DFT results

Crystal, Symmetry, Case, Method, Remark, Result
Na2BaMg(PO4)2, P-3, "(10-10) surface, ending in O over NaPO, from the bulk band edges", HSE06, -, electron affinity 1.0 eV
orthorhombic Cu8SiSe6, -, "antisite Cu on the Si sublattice (Cu_Si), in the growth that favours it most", r2SCAN with HSE06 band edges, "further charges may be stable; By its imaginary polar vibration the perfect crystal would distort at 0 K, and these numbers are for the undistorted form", formation energy with Fermi level at valence band top (charge -2) 1.84 eV; formation energy with Fermi level at valence band top (charge -3) 3.05 eV
FeCoAs(10-10) slab, "P-62m, no. 189", "Fe-terminated, with As beneath", r2SCAN, -, moment within spheres of topmost atoms (Fe) 2.88 μB
cubic RuSe2(1 0 0) slab, -, "Se-terminated, with Ru beneath, from the bulk band edges", r2SCAN, -, ionization energy 5.4 eV